Simulation summary

- strontium metaniobate in C222_1: r²SCAN density 5.19 g cm⁻³, formation energy with respect to competing phases 49 meV per atom, cohesive energy per atom 6.60 eV per atom; vs measured: SrNb2O6 (monoclinic, P21/c): density = 5.11 g/cm³ (298 K)
- CuNi6Ti in P4/mmm: r²SCAN density 8.70 g cm⁻³, formation energy with respect to competing phases 42 meV per atom, cohesive energy per atom 4.75 eV per atom, electronic DOS g(E_F) 0.79 per eV per atom
- HgAg2SI2 in Cmc2_1: r²SCAN density 6.12 g cm⁻³, formation energy with respect to competing phases -1 meV per atom, cohesive energy per atom 2.24 eV per atom; vs measured: HgAg2SI2 (orthorhombic): density = 6.35 g/cm³ (X-ray density)
- Cd3Te2S in Cc: r²SCAN density 5.47 g cm⁻³, formation energy with respect to competing phases 20 meV per atom, cohesive energy per atom 2.41 eV per atom